Simulation summary

compound	symmetry	case	functional	remark	result	lab value
ilmenite ZnSnO<sub>3</sub>	-	(0001)-oriented surface, 9.4 Å slab	DFT-r2SCAN	-	electron affinity 4.33 eV	-
Si2CN4	Pc	V substituting for Si, 1 in 8	DFT-PBEsol	doubtful: it relaxed to a cell whose proportions differ from the given one's by over 8%	substitutional energy 1.83 eV	-
shandite Ni<sub>3</sub>Pb<sub>2</sub>S<sub>2</sub>	-	-	DFT-r2SCAN	-	unit cell dimension a 5.628 Å; unit cell dimension c 13.59 Å	a = 5.576, c = 13.658 Å (shandite)
Fe-Co-Ga compound FeCo<sub>3</sub>Ga<sub>2</sub>	P4/mmm	(101)-oriented surface, 10.8 Å slab	HISS	-	calculated energy gap 0.00 eV	-
BaNiO2	Cmcm	Ir substituting for Ni, 12.5% Ir	DFT-PBEsol	-	calculated energy separation between the highest filled and lowest empty states 0.000 eV	-
Pd<sub>2</sub>Sn<sub>4</sub>Sb (palladium tin antimonide)	R-3m	Cu<sub>Pd</sub> defect, substitution level 1/8	DFT-HSE06	-	electronic density of states near the Fermi level (within about 0.4 eV) 0.388 states/eV per atom	-
InRhF6	C2/m	neutral F vacancy (site 1 of 2), 32-atom cell	HSE06+D3(BJ)	-	calculated widest band gap in the vicinity of the Fermi level 2.888 eV; calculated energy separation between the highest filled and lowest empty states 2.888 eV; M<sub>tot</sub> per cell 1 μB; largest local spin magnetic moment μ<sub>spin</sub> 0.681 μB	-
SrCuGe (strontium copper germanide)	P6<sub>3</sub>/mmc	(11-20)-oriented surface, 8.3 Å slab	PET-OMat-S (machine-learned potential)	-	specific surface energy 0.87 J m⁻²	-
YZr4Ru5	P4/mmm	(110) surface, 9.2 Å film	r²SCAN+rVV10	-	specific surface energy 2.48 J m⁻²	-
Co-Rh-Ni-Al compound Co<sub>3</sub>Rh<sub>2</sub>NiAl<sub>6</sub>	Immm	-	DFT-HSE06	-	calculated energy gap 0.00 eV	-
Mg-Ir-Cu-In compound Mg<sub>3</sub>Ir<sub>2</sub>CuIn<sub>3</sub>	P-62m	-	DFT-r2SCAN	doubtful	electronic density of states near the Fermi level (within about 0.2 eV) 0.416 states/eV per atom	-
Ir-Al compound IrAl<sub>3</sub>	P6<sub>3</sub>/mmc	-	WC	-	electronic density of states near the Fermi level (within about 0.4 eV) 0.230 states/eV per atom	-
shortite Na<sub>2</sub>Ca<sub>2</sub>C<sub>3</sub>O<sub>9</sub>	-	B<sub>C</sub> defect (site 1 of 2), substitution level 1/6	PET-OMat-S (machine-learned potential)	-	substitutional energy -1.03 eV	-
Co-Pt-Ni compound CoPtNi<sub>3</sub>	R3m	(11-20)-oriented surface, 3.9 Å slab	DFT (LDA)	-	magnetization M 0.89 Bohr magnetons per atom	-
TaSn<sub>2</sub>PtSe<sub>8</sub> (tantalum tin platinum selenide)	P3m1	-	MS1	doubtful: it includes the strain energy of another functional's geometry	heat of formation -0.41 eV per atom	-
Tl<sub>2</sub>ZnF<sub>4</sub> (thallium zinc fluoride)	I4/mmm	(100)-oriented surface, 4.1 Å slab	DFT (LDA)	-	specific surface energy 0.35 J m⁻²	-
Nb-Ru-Cu compound NbRuCu	I4mm	(110)-oriented surface, 6.8 Å slab	BEEF-vdW	-	electronic density of states near the Fermi level (within about 0.2 eV) 0.831 states/eV per atom	-
RbKSr<sub>2</sub>I<sub>6</sub> (rubidium potassium strontium iodide)	R3	Ar<sub>i</sub>[0] defect, 30-atom supercell, elemental reference states	DFT-PBEsol	-	defect formation enthalpy ΔH<sub>f</sub> 0.25 eV	-
SrLa2Ag	P4mm	(110) surface, 10.6 Å film	r²SCAN+D3(BJ)-ATM+SOC	-	electron work function 2.69 eV	-
Ba2SrIn2As4	C2/m	(010) surface, 6.5 Å film	PET-OMAD-S (machine-learned potential)	-	specific surface energy 0.59 J m⁻²	-
auricupride (AuCu<sub>3</sub>)	-	(311)-oriented surface, 6.7 Å slab	DFT (LDA)	-	electron work function 4.70 eV	-
Ti-Ru-Ni-Al compound Ti<sub>2</sub>Ru<sub>3</sub>Ni<sub>2</sub>Al<sub>3</sub>	C2/m	(110)-oriented surface, 8.0 Å slab	DFT-r2SCAN	-	mean NN distance 2.463 Å; slab thickness between the outermost nuclei 7.043 Å; separation of the closest pair of atoms 2.391 Å	-
NbMoCN	P-6m2	-	r²SCAN+SOC	-	electronic density of states near the Fermi level (within about 0.4 eV) 0.352 states/eV per atom	-
Al	Fm-3m	neutral C interstitial, 27-atom cell	DFT-r2SCAN	doubtful: the k-mesh, or the interpolation on it, may be too coarse	electronic density of states near the Fermi level (within about 0.4 eV) 0.344 states/eV per atom	-